Mn2Pt3Ni3 in No. 1
functional: DFT-PBEsol
cell volume per atom: 12.7 A^3/atom

LaMnGe in No. 59, parallel (FM) spin order
functional: AM05
cell volume per atom: 20.5 A^3/atom